Simulation summary

Calculations on the gas-phase DI process e⁻ + GaF3(C2H4) → 2e⁻ + GaF3⁺ + C2H4 with r2SCAN-D4//ωB97X-D3(BJ) (remark: not checked against measurements) yield a reaction threshold energy from thermochemistry at 0 K of 14.24 eV.
With r2SCAN-D4//ωB97X-D3(BJ), we obtain for the electron-induced loss of a singly charged hydrogen cation from gas-phase GeH2(C2H4) leaving neutral GeH(C2H4) and 2 free electrons (remark: not checked against measurements) a reaction threshold energy from thermochemistry at 0 K of 16.42 eV.
With PBE0-D3(BJ)//ωB97X-D3(BJ), we obtain for the gas-phase dissociative ionization e⁻ + CHI2 → CI2 + H⁺ + 2 e⁻ (remark: not checked against measurements) a reaction threshold energy from thermochemistry at 0 K of 17.58 eV.
Calculations on the gas-phase dissociative ionization e⁻ + InMeI → InMe⁺ + I + 2 e⁻ with CCSD(T)//ωB97X-D3(BJ) (remark: not checked against measurements) yield a reaction threshold energy from thermochemistry at 0 K of 8.97 eV.
With ωB97M-V//ωB97X-D3(BJ), we obtain for the gas-phase dissociative electron attachment e⁻ + Ru(CO)3(NCMe) → Ru(CO)2(NCMe)⁻ + CO (NCMe: acetonitrile) (remark: not checked against measurements) a reaction threshold energy from thermochemistry at 0 K of 0.83 eV.
Calculations on the gas-phase dissociative ionization e⁻ + GaF3(OMe2) → GaF2(OMe2)⁺ + F + 2 e⁻ with B2GP-PLYP-D3(BJ)//ωB97X-D3(BJ) (remark: not checked against measurements) yield a reaction threshold energy from thermochemistry at 0 K of 12.57 eV.
With r2SCAN-D4//ωB97X-D3(BJ), we obtain for the gas-phase dissociative ionization e⁻ + SiCpF2 → SiCpF⁺ + F + 2 e⁻ (remark: not checked against measurements) a reaction threshold energy from thermochemistry at 0 K of 12.52 eV.
Calculations on the gas-phase ion-pair formation e⁻ + AsH(vinyl) → AsH⁻ + C2H3⁺ + e⁻ with CCSD(T)//ωB97X-D3(BJ) (remark: not checked against measurements) yield a reaction threshold energy from thermochemistry at 0 K of 10.54 eV.
With B2GP-PLYP-D3(BJ)//ωB97X-D3(BJ), we obtain for the gas-phase dissociative ionization e⁻ + ZnMe(SH) → Zn(SH) + CH3⁺ + 2 e⁻ (remark: not checked against measurements) a reaction threshold energy from thermochemistry at 0 K of 12.83 eV.
With PBE0-D3(BJ)//ωB97X-D3(BJ), we obtain for the gas-phase dissociative ionization e⁻ + SeCl(SMe) → SeCl⁺ + SMe + 2 e⁻ (remark: not checked against measurements) a reaction threshold energy from thermochemistry at 0 K of 11.75 eV.
With B2GP-PLYP-D3(BJ)//ωB97X-D3(BJ), we obtain for the gas-phase dissociative ionization e⁻ + WCl5(SMe2) → WCl4(SMe2)⁺ + Cl + 2 e⁻ (remark: not checked against measurements) a reaction threshold energy from thermochemistry at 0 K of 10.11 eV.
With ωB97M-V//ωB97X-D3(BJ), we obtain for electron-impact ion-pair formation from gas-phase SeO2F2 giving rearranged SeO2F⁺ and F⁻ (remark: not checked against measurements) a reaction threshold energy from thermochemistry at 0 K of 10.67 eV.